Calculated properties

Compound; Space group; System; Theory; Remark; Result
baddeleyite (zirconia); -; O self-interstitial, spin-polarized, total moment 0 μB at charge state 0 and 1 μB at charge state -1; r2SCAN; "a lower electronic state was found; one charge is never the lowest (negative U); one vibration describes it poorly; the host also self-traps holes; from an extrapolated curve; such barriers missed their lab check, and real ones can be far lower"; Marcus barrier for valence-band hole capture by the -1 charge state 0.05 eV
w-aluminum nitride; -; Ir-on-Al substitution, spin-polarized, total moment 1 μB at charge state +1 and 2 μB at charge state 0; HISS; such barriers missed their lab check, and real ones can be far lower; Marcus barrier for valence-band hole capture by the 0 charge state 1.07 eV
diamond cubic silicon; Fd-3m, #227; complex of interstitial C and substitutional Sn, spin-polarized, total moment 1 μB at charge state +1 and 0 μB at charge state 0; r2SCAN; such barriers missed their lab check, and real ones can be far lower; "nonradiative electron capture barrier in the Marcus approximation, charge state +1 before capture 0.92 eV; Marcus barrier for valence-band hole capture by the 0 charge state 0.01 eV"
4H-SiC; P63mc; P on C's site next to a vacancy of C, on the hexagonal site of C and the hexagonal site of C, net spin 1 μB at charge 0 and 0 μB at charge -1; HISS; "one charge is never the lowest (negative U); other motions may carry the capture; the carrier moves to other atoms on the way, and a lower barrier may exist; such barriers missed their lab check, and real ones can be far lower"; Marcus barrier for valence-band hole capture by the -1 charge state 0.96 eV
bixbyite In2O3; Ia-3; Se on O's site, net spin 0 μB at charge +2 and 1 μB at charge +1; DD-r2SCAN; "one charge is never the lowest (negative U); the host also self-traps holes; from an extrapolated curve; such barriers missed their lab check, and real ones can be far lower"; Marcus barrier for valence-band hole capture by the +1 charge state 0.05 eV